Calculated properties

Task: estimate the r2SCAN, static, by perturbation theory result for rhombohedral GaSiAsSe (R3m).
Answer: static powder d_eff 22.54 pm/V and largest zero-frequency second-harmonic coefficient d for co-polarized fields 30.97 pm/V

Q: What does r2SCAN, static, by perturbation theory give for monoclinic Dy2ZnTiO6 (Pm)?
A: The static powder d_eff is 4.24 pm/V and the largest zero-frequency second-harmonic coefficient d for co-polarized fields is 6.67 pm/V.

Q: What does r2SCAN, static, by perturbation theory give for cubic Na4Li3Mo3O12Cl (P-43n)?
A: The static powder d_eff is 0.64 pm/V and the largest zero-frequency second-harmonic coefficient d for co-polarized fields is 0.87 pm/V.

Q: What does r2SCAN, static, by perturbation theory give for tetragonal BiVO4 (I-42m)?
A: The static powder d_eff is 13.70 pm/V and the largest zero-frequency second-harmonic coefficient d for co-polarized fields is 18.72 pm/V.